First-principles data

Calculations on tetragonal Cd2LaTaN4 (space group I-4m2) with MACE-MPA-0 (machine-learned potential) yield an energy of formation of -0.47 eV/atom. Calculations on tetragonal Mn2PtPd (space group P4/mmm) with PET-OMat-S (machine-learned potential) (remark: not the ground state) yield an energy of formation of -0.29 eV/atom. Calculations on InYAlN3 (space group Cm) with PET-OMAD-S (machine-learned potential) yield an energy of formation of -0.94 eV/atom. With DFT (PBE), we obtain for cubic Y4Sb2S3 (space group P-43m) an energy of formation of -1.05 eV/atom.